* tetragonal Ti2WNbC4 (#99): OFR2 average DOS within approximately ±0.2 eV of the Fermi level 0.360 states/eV per atom
* Hf3Si2 (P4/mbm), -3% biaxial strain in the (110) plane, other dimensions held: DFT (LDA) average DOS within approximately ±0.2 eV of the Fermi level 0.682 states/eV per atom
* rhombohedral HfCoNiSi3 (#160), +1% biaxial strain in the (0001) plane, other dimensions held: DFT (PBEsol) average DOS within approximately ±0.2 eV of the Fermi level 0.358 states/eV per atom, strain energy 3.310 meV/atom, mean biaxial stress (tension positive) 3.649 GPa
* GeNb3C3Sn (Pmm2), +1.5% biaxial strain in the (001) plane, other dimensions held: hybrid DFT (HSE06) average DOS within approximately ±0.2 eV of the Fermi level 0.372 states/eV per atom
* tetragonal Hf4GaSi (#97): DFT (LDA) average DOS within approximately ±0.2 eV of the Fermi level 0.673 states/eV per atom
* tetragonal LaCuAl2Ga (#107), +3% biaxial strain in the (001) plane, other dimensions held: DFT (r2SCAN) average DOS within approximately ±0.2 eV of the Fermi level 0.291 states/eV per atom, strain energy 19.72 meV/atom, mean biaxial stress (tension positive) 5.123 GPa
* cubic Rh2CuSn (#225), on the lattice of Rh2CuGe: DFT (LDA) average DOS within approximately ±0.2 eV of the Fermi level 0.335 states/eV per atom, Fermi-surface average of vF 5.838 10⁵ m/s
* rhombohedral CaLa2Ir (#160), at 6 GPa: SOGGA average DOS within approximately ±0.2 eV of the Fermi level 1.125 states/eV per atom, Fermi-surface average of vF 2.618 10⁵ m/s
* tetragonal HfCo3Zn2 (#123): DFT (PBEsol) average DOS within approximately ±0.2 eV of the Fermi level 0.615 states/eV per atom, G_VRH 78.98 GPa, aggregate Young's modulus Y (VRH) 206.7 GPa, C11 244.7 GPa, C12 157.5 GPa, C13 132.2 GPa
* tetragonal TiPt2Ni (#139): HISS average DOS within approximately ±0.2 eV of the Fermi level 0.314 states/eV per atom, Fermi-surface average of vF 5.806 10⁵ m/s
* tetragonal MoRu3Al2 (#123): DFT (PBEsol) average DOS within approximately ±0.2 eV of the Fermi level 0.653 states/eV per atom, G_VRH 109.8 GPa, aggregate Young's modulus Y (VRH) 286.4 GPa, C11 344.2 GPa, C12 168.4 GPa, C13 203.6 GPa
* monoclinic WOBr3 (#12), +1% uniaxial strain along [100]: OFR2 average DOS within approximately ±0.2 eV of the Fermi level 0.937 states/eV per atom
* LaRh2B2C (I4/mmm): r2SCAN+rVV10 average DOS within approximately ±0.2 eV of the Fermi level 0.337 states/eV per atom
* ZnGePAs (R3m), at 1 GPa: DFT (LDA) average DOS within approximately ±0.2 eV of the Fermi level 0.077 states/eV per atom
* HfFeIrIn (F-43m), +2.4% biaxial strain in the (110) plane: vdW-DF average DOS within approximately ±0.2 eV of the Fermi level 0.353 states/eV per atom, Fermi-surface average of vF 2.149 10⁵ m/s, strain energy 17.68 meV/atom, mean biaxial stress (tension positive) 6.525 GPa
* tetragonal LuCoPO (#129), +0.75% biaxial strain in the (001) plane: hybrid DFT (HSE06) average DOS within approximately ±0.2 eV of the Fermi level 0.138 states/eV per atom, electron spin polarization in an energy window around EF 32.65 %, maximum spin magnetic moment on a single atom 0.754 μB, strain energy 1.225 meV/atom, mean biaxial stress (tension positive) 1.964 GPa
* orthorhombic Ta2PtPd (#65), +1% biaxial strain in the (001) plane: optB88-vdW average DOS within approximately ±0.2 eV of the Fermi level 0.676 states/eV per atom, Fermi-surface average of vF 5.216 10⁵ m/s, mean biaxial stress (tension positive) 4.566 GPa
* hexagonal VFeSb (#194): OFR2 average DOS within approximately ±0.2 eV of the Fermi level 1.072 states/eV per atom
* cubic Zr6GaSb (#200): HISS average DOS within approximately ±0.2 eV of the Fermi level 0.978 states/eV per atom
* Pd3Au (I4/mmm): DFT (r2SCAN) (remark: doubtful) average DOS within approximately ±0.2 eV of the Fermi level 1.512 states/eV per atom, Fermi-surface average of vF 2.452 10⁵ m/s
* TaTi2SiC4 (P3m1): DFT (PBEsol) average DOS within approximately ±0.2 eV of the Fermi level 0.288 states/eV per atom
* Ti2InAlC (P4/mmm), on the lattice of Sc2InAlC: WC average DOS within approximately ±0.2 eV of the Fermi level 1.011 states/eV per atom
* tetragonal LiVPd2 (#123): hybrid DFT (HSE06) average DOS within approximately ±0.2 eV of the Fermi level 0.615 states/eV per atom, Fermi-surface average of vF 4.783 10⁵ m/s
* tetragonal Ta2Ru3In (#123): hybrid DFT (HSE06) average DOS within approximately ±0.2 eV of the Fermi level 0.439 states/eV per atom